α-cristobalite SiO2(101) surface with 4.9 single silanol groups per nm², band of the rock of CH3 bonded to Al (mixed with the motion of the slab's own bonds; 3 modes per cell) at the reacting site after the step O-SiMe3* + AlMe3 → O-AlMe2* + SiMe4 (earlier: SiMe3(NMe2) binds at O-H and loses NMe2 as HNMe2), supercell cross-section 1.6 nm² by r2SCAN+rVV10 (remark: not checked against measurements; the product may have lower forms; less sure, as it couples to atoms that were held) → infrared intensity (per cell, field normal to the surface) 14 km/mol
amorphous Si3N4 surface terminated with 4.3 NH2 and 4.3 NH groups per nm², band of the bend of NH bonded to two Si (the lower in wavenumber of 2 such; one mode per cell) at the reacting site before the step N-H* + Hf(NMe2)4 → N-Hf(NMe2)3* + HNMe2, supercell cross-section 1.2 nm² by PBEsol (remark: not checked against measurements; one small patch, and a learned potential made the glass) → infrared intensity (per cell, field normal to the surface) 4.6 km/mol